a-Ga-Zn-O (cation ratio Ga:Zn = 1:1), O atom (bonded to 2 Ga and 1 Zn at 1.82 to 2.03 Å), defect-free, quenched sample 7 by r2SCAN with semicore states (remark: such values missed their lab check; a learned potential made the glass) -> ¹⁷O quadrupole coupling constant (C_Q) 5.78 MHz
gaseous PO2Br, name: bromodioxophosphorus by binary-encounter-Bethe (BEB) theory on G0W0 levels//ωB97X-D3(BJ) (remark: not checked against measurements) -> total electron-impact ionization cross section Q_ion(12 eV) 0.00182 Å², total electron-impact ionization cross section Q_ion(15 eV) 0.699 Å², total electron-impact ionization cross section Q_ion(20 eV) 2.65 Å², total electron-impact ionization cross section Q_ion(30 eV) 5.60 Å², total electron-impact ionization cross section Q_ion(50 eV) 8.28 Å², total electron-impact ionization cross section Q_ion(70 eV) 9.02 Å²